{"compound": "monoclinic LiV3O8", "space_group": "P2_1/m, no. 11", "method": "DFT (r2SCAN)", "ρ_calc [g/cm3]": 3.55, "signed distance to the hull of all other phases (positive above) [meV/atom]": -3, "cohesion energy [eV atom⁻¹]": 5.70}
{"compound": "monoclinic YZr5N6", "space_group": "C2/m, no. 12", "method": "DFT (r2SCAN)", "ρ_calc [g/cm3]": 7.02, "signed distance to the hull of all other phases (positive above) [meV/atom]": 22, "cohesion energy [eV atom⁻¹]": 7.05, "DOS at EF [per eV per atom]": 0.31}